Calculated properties

## trigonal WNbSSe3 (P3m1)
LAK results
remark: doubtful: it includes the strain energy of another functional's geometry
energy of formation: -0.74 eV/atom

## tetragonal Bi2MnCa (I-4m2)
DFT (PBEsol) results
lattice constant a: 4.447 Å
lattice constant c: 21.09 Å
density: 8.168 g/cm³
mean distance to the nearest neighbour: 3.003 Å
shortest distance from Bi to its first shell of neighbours: 2.776 Å
longest distance from Bi to its first shell of neighbours: 3.392 Å

## ZnSiN2 (P3m1), +1% uniaxial strain along [0001], other dimensions held
HSE06@PBE results
calculated smallest direct gap: 2.167 eV

## tetragonal cupric selenide (CuSe) (P42/mmc)
DFT (PBEsol) results
lowest optical phonon at the zone centre (negative if imaginary): 111.0 cm⁻¹

## monoclinic ordered Ga0.5In0.5P0.5Sb0.5 (C2/m)
DFT (PBEsol) results
density: 6.564 g/cm³
mean distance to the nearest neighbour: 2.769 Å
lattice constant a: 5.849 Å
lattice constant b: 5.539 Å
lattice constant c: 5.863 Å
β of the conventional cell: 116.1 °

## germanous oxide (GeO), 2D slab, using the NiO cell parameters
DFT (PBE) results
electron affinity: 3.29 eV

## rhombohedral ordered ZnS0.8Se0.2 (R3m), external pressure of 6 GPa
DFT (PBEsol) results
mean electron mass: 0.17 m_e

## aluminium nitride (AlN), biaxial ε_∥ = +2.4%, (11-20) plane
rSCAN results
calculated band gap: 4.65 eV
measured: unstrained AlN (wurtzite, P63mc): band gap = 6.2 eV (300 K, direct)

## rhombohedral LaCsCl4 (R-3m), external pressure of 6 GPa
WC results
calculated band gap: 4.47 eV

## trigonal lanthanum scandium oxide (LaScO3) (P-3m1)
DFT (PBEsol) results
lattice constant a: 3.680 Å
lattice constant c: 11.46 Å
density: 5.730 g/cm³
mean distance to the nearest neighbour: 2.215 Å
measured: LaScO3 (perovskite, Pnma): density = 5.786 g/cm³ (from unit-cell volume)

## orthorhombic NiCo2FeB2 (Fmm2), under biaxial strain of -3% in the (100) plane, other dimensions fixed
DFT (PBE) results
density of states within about 0.2 eV of the Fermi level: 0.923 states/eV per atom
spin polarisation near the Fermi level: -45.99 %
largest spin moment on one atom: 1.647 μB

## orthorhombic Zn2MgO3 (Cmc21), biaxial ε_∥ = -1.5%, (001) plane
DFT (PBEsol) results
energy relative to the unstrained cell: 3.667 meV/atom
mean in-plane stress, positive in tension: -3.173 GPa

## rhombohedral ordered Hg0.5Zn0.5Se0.5Te0.5 (R3m)
AM05 results
volume: 28.7 Å³/atom

## tetragonal Al2YInN4 (P-42m), biaxial ε_∥ = +1%, (110) plane
HSE06@PBE results
calculated smallest direct gap: 2.837 eV

## hexagonal Al3Ta2C4 (P63/mmc), external pressure of 2.5 GPa
DFT (r2SCAN) results
calculated band gap: 0.00 eV

## cubic AlPd3 (Pm-3m)
DFT (r2SCAN) results
remark: doubtful: it includes the strain energy of another functional's geometry
energy of formation: -0.61 eV/atom